Relaxed structures from a DFT study of the reaction Rh(acac)(cod)* + O* → Rh(CH3C(O)CHC(CH2)O)(cod)* + OH* on Rh(211) precovered with 7.9 O per nm²

They can include metastable forms and reference structures, such as a clean host or a free molecule. Learned potentials proposed many of the starting structures, and made any amorphous part.

A slab (O14Rh120), relaxed in rev-vdW-DF2 with the first 60 atoms held:
134
Lattice="13.4753 0 0 -2.6951 13.2031 0 0 0 27.5" pbc="T T F"
Rh 6.738 0 6
Rh -0.27 1.32 6
Rh 6.199 2.641 6
Rh -0.808 3.961 6
Rh 5.66 5.281 6
Rh -1.347 6.601 6
Rh 5.121 7.922 6
Rh -1.887 9.242 6
Rh 4.582 10.562 6
Rh -2.426 11.883 6
Rh 2.156 0.44 6.778
Rh 8.624 1.76 6.778
Rh 1.617 3.081 6.778
Rh 8.085 4.401 6.778
Rh 1.078 5.721 6.778
Rh 7.546 7.042 6.778
Rh 0.539 8.362 6.778
Rh 7.007 9.682 6.778
Rh 0 11.002 6.778
Rh 6.468 12.323 6.778
Rh 11.05 0.88 7.556
Rh 4.043 2.2 7.556
Rh 10.511 3.521 7.556
Rh 3.504 4.841 7.556
Rh 9.972 6.161 7.556
Rh 2.965 7.482 7.556
Rh 9.433 8.802 7.556
Rh 2.426 10.122 7.556
Rh 8.894 11.443 7.556
Rh 1.887 12.763 7.556
Rh 0 0 8.334
Rh 6.468 1.32 8.334
Rh -0.539 2.641 8.334
Rh 5.929 3.961 8.334
Rh -1.078 5.281 8.334
Rh 5.39 6.601 8.334
Rh -1.617 7.922 8.334
Rh 4.851 9.242 8.334
Rh -2.156 10.562 8.334
Rh 4.312 11.883 8.334
Rh 8.894 0.44 9.112
Rh 1.887 1.76 9.112
Rh 8.355 3.081 9.112
Rh 1.347 4.401 9.112
Rh 7.816 5.721 9.112
Rh 0.808 7.042 9.112
Rh 7.277 8.362 9.112
Rh 0.27 9.682 9.112
Rh 6.738 11.002 9.112
Rh -0.269 12.323 9.112
Rh 4.312 0.88 9.89
Rh 10.78 2.2 9.89
Rh 3.773 3.521 9.89
Rh 10.241 4.841 9.89
Rh 3.234 6.161 9.89
Rh 9.702 7.482 9.89
Rh 2.695 8.802 9.89
Rh 9.163 10.122 9.89
Rh 2.156 11.443 9.89
Rh 8.624 12.763 9.89
Rh 5.669 5.262 10.645
Rh 12.117 6.605 10.643
Rh 5.109 7.901 10.639
Rh 11.584 9.25 10.609
Rh 11.037 11.892 10.633
Rh 4.034 13.188 10.645
Rh 13.196 1.341 10.664
Rh 6.189 2.615 10.683
Rh 12.661 3.962 10.664
Rh 4.564 10.531 10.665
Rh 2.152 0.46 11.383
Rh 8.077 4.393 11.416
Rh 1.077 5.734 11.383
Rh 7.546 7.022 11.388
Rh 0.518 8.37 11.413
Rh 6.967 9.665 11.414
Rh -0.037 11.013 11.412
Rh 6.447 12.322 11.383
Rh 8.591 1.744 11.482
Rh 1.593 3.096 11.479
Rh 9.427 8.786 12.145
Rh 11.047 0.875 12.168
Rh 4.023 2.22 12.171
Rh 10.491 3.538 12.179
Rh 3.516 4.859 12.17
Rh 9.964 6.16 12.184
Rh 2.926 7.485 12.188
Rh 2.402 10.137 12.156
Rh 8.868 11.443 12.159
Rh 1.86 12.769 12.193
Rh -0.534 2.678 13.037
Rh 5.894 3.913 13.049
Rh 12.344 5.317 13.032
Rh 5.411 6.524 12.969
Rh -1.63 7.983 12.979
Rh 11.28 10.562 12.971
Rh 4.311 11.781 12.983
Rh 10.733 13.189 13.007
Rh 6.479 1.209 13.088
Rh 4.84 9.149 13.075
Rh 0.759 7.129 13.743
Rh 0.153 9.741 13.731
Rh -0.325 12.351 13.718
Rh 8.916 0.398 13.837
Rh 8.332 3 13.822
Rh 7.341 8.387 13.765
Rh 6.807 10.905 13.775
Rh 1.818 1.819 13.91
Rh 1.338 4.502 13.857
Rh 7.863 5.709 14.141
Rh 9.186 10.103 14.405
Rh 3.765 3.653 14.526
Rh 10.304 4.821 14.548
Rh 9.815 7.582 14.473
Rh 8.678 12.644 14.48
Rh 4.248 1.044 14.582
Rh 10.883 2.203 14.647
Rh 3.352 6.465 14.624
O 6.414 6.924 14.645
Rh 2.546 9.006 14.614
Rh 2.169 11.672 14.617
O 5.42 11.92 14.639
O 0.984 0.161 14.676
O 6.884 4.051 14.721
O -0.098 5.634 14.678
O 5.901 0.147 14.855
O 12.719 2.529 14.944
O 4.255 8.223 14.858
O 2.562 4.936 15.435
O 1.181 10.145 15.372
O 10.155 0.526 15.491
O 2.99 2.099 15.536
O 9.493 3.265 15.487
O 9.233 6.146 15.592
